First-principles data

Formula; Case; Theory; Remark; Interstitial B energy relative to the most stable B site there [eV]
B diffusion along the coincidence interface of Rh(111) with Ti(0001); matched at 16:13 surface cells, rotated by 13.9°, Ti strained by 1.6% and 1.6%; DFT (PBEsol); "the same calculation in r2SCAN missed its lab check; an idealized interface"; 0.00